transition-state theory on ωB97M-V//r²SCAN+rVV10 gives benzoic acid adsorbed on OH-terminated amorphous Al2O3 (7.2 OH nm⁻²) (supercell area of 1.11 nm²) (remark: not checked against measurements; includes a surface proton's move; one patch of a glass that a learned potential made; the slab has a lower form) an Arrhenius Ea for molecular desorption at 250 °C of 1.56 eV, a log10 of the rate coefficient for molecular desorption in s⁻¹ at 150 °C of 0.4, a log10 of the rate coefficient for molecular desorption in s⁻¹ at 250 °C of 3.9, a log10 of the rate coefficient for molecular desorption in s⁻¹ at 350 °C of 6.3 and a log10 of the rate coefficient for molecular desorption in s⁻¹ at 450 °C of 8.1.
LAK on r²SCAN geometries gives a Zn atom (neighbours O at 1.93, 1.94, 2.00 and 2.01 Å; nearest metal Zn at 2.95 Å; 4.66 Å from the defect) at an O vacancy (charge +1; the missing O was bonded to 1 Ga and 3 Zn; nearest metals Zn at 1.7 Å, Zn at 2.0 Å, Zn at 2.6 Å, Ga at 2.7 Å and Ga at 3.4 Å) in amorphous indium gallium zinc oxide with an atomic ratio of In:Ga:Zn = 1:3:6 (remark: a learned potential made the glass; this form is never the stable one in HSE06) a s-like net spin within the atom's PAW radius of 0.002 electrons, a p-projected spin density integrated over the atomic PAW sphere of 0.002 electrons and an atomic d spin population ρd within the PAW radius of 0.001 electrons.
HSE06-D3(BJ)//r²SCAN+rVV10 predicts that Mo(CO)6 adsorbed on a full inhibitor layer of butyl(dimethylamino)dimethylsilane (bound by SiMe2(nBu)(NMe2) + H* → SiC6H15* + C2H7N; 2.1 per nm²), less one molecule per cell, on OH-terminated amorphous SiO2 (4.1 OH nm⁻²) (supercell area of 1.45 nm²) (remark: not checked against measurements; one patch of a glass that a learned potential made; the slab has a lower form) has an energy change on adsorption of the intact molecule (negative if bound) of -0.64 eV.
ωB97X-D3(BJ) predicts that gaseous TiCpF3⁻ (doublet, anion of: (cyclopentadienyl)trifluorotitanium) has a zero-point energy EZP of 2.436 eV.
transition-state theory on r²SCAN+rVV10 with PBEsol's prefactor predicts that a single Rh adatom at a B-type step on Rh(111) with Ru in every other edge site (remark: this method missed its lab check on barriers; the program warned about an electronic state; the slab's magnetism may be an artefact; the added element's arrangement is assumed) has a per-path rate constant for interlayer hopping down the step at 25 °C of 2.6e+07 s⁻¹, a per-path rate constant for interlayer hopping down the step at 100 °C of 2.4e+08 s⁻¹, a per-path rate constant for interlayer hopping down the step at 250 °C of 3.1e+09 s⁻¹ and a per-path rate constant for interlayer hopping down the step at 400 °C of 1.3e+10 s⁻¹.
harmonic transition-state theory on r²SCAN+rVV10//rev-vdW-DF2 gives the reaction Ti(CH3CH(CH3)O)2* → Ti(CH3CH(CH3)O)(CH3C(CH3)O)* + H* on Al-terminated Al3Ti(110) (remark: the same calculation in rev-vdW-DF2 missed its lab check on barriers; may include the slab's own magnetism; the barrier may be too low, as DFT didn't follow the whole path) a log10 of the forward rate coefficient in s⁻¹ at 200 °C of 2.5, a log10 of the forward rate coefficient in s⁻¹ at 300 °C of 4.1 and a log10 of the forward rate coefficient in s⁻¹ at 400 °C of 5.3.
HSE06 on r²SCAN geometries predicts that a Ga atom (bonded to 5 O at 1.86 to 2.01 Å) in amorphous In-Ga oxide (In:Ga = 1:1) (defect-free, quenched sample 2) (remark: such values missed their lab check; a learned potential made the glass) has a ⁷¹Ga quadrupole coupling constant (C_Q) of 9.4 MHz.
scalar-relativistic ωB97M-V predicts that the Sc–Fe pair (neutral atoms, isolated) (lowest state found, E(AB) − E(A) − E(B)) (remark: not checked against measurements) has an E_int at R = 0.2 Å of 10227.2 eV, an E_int at R = 0.25 Å of 6321.1 eV, an E_int at R = 0.3 Å of 4053.8 eV, an E_int at R = 0.35 Å of 2713.7 eV, an E_int at R = 0.4 Å of 1898.3 eV and an E_int at R = 0.45 Å of 1381.4 eV.
DD-PBE0 gives O_i in a-In2O3 (at a site where it rests at charge 0 as a peroxide ion, with O bonded to In at 2.24 Å, In at 2.37 Å, In at 2.47 Å, and O bonded to In at 2.28 Å, In at 2.29 Å, In at 2.31 Å, Fermi level at the conduction band minimum, against ½O2) (remark: a learned potential made the glass; not checked against measurements, and a related check on crystals missed; a single hole may be bound too weakly; one site in one model) a formation energy of the defect in the -1 charge state of 0.23 eV.
r²SCAN with HSE06 band edges gives a Ta interstitial in ordered Hf0.5Zr0.5O2 in P-1 (alloy with an ordered atomic arrangement) (remark: a lower state may be missing; spin-orbit coupling matters here, and is left out; less sure for a partly filled d or f shell; the host's gap may be too narrow) a trap level Et − Ev (3+/2+) of 3.20 eV, a trap depth Ec − Et (3+/2+) of 2.18 eV, a trap level Et − Ev (2+/+) of 3.92 eV and a trap depth Ec − Et (2+/+) of 1.45 eV.
detailed balance with unit sticking on rev-vdW-DF2 gives CH3N(CH3)CH2CH2NCH2 on the Si-terminated (111) surface of CoSi2 (remark: this method missed its lab check on binding energies) a log10 of the thermal desorption rate constant k_des in s⁻¹ at 200 °C of -0.2, a log10 of the thermal desorption rate constant k_des in s⁻¹ at 300 °C of 3.4 and a log10 of the thermal desorption rate constant k_des in s⁻¹ at 400 °C of 5.9.
CCSD(T)//ωB97X-D3(BJ) gives gaseous Ge(SH) (name: (sulfanyl)germanium) (remark: not checked against measurements) a vertical ionization energy of 7.40 eV, an ionization energy (adiabatic) of 7.34 eV, an electron affinity (vertical) of 0.83 eV, an adiabatic electron affinity EA_ad of 1.00 eV and a negative-ion vertical detachment energy of 1.13 eV.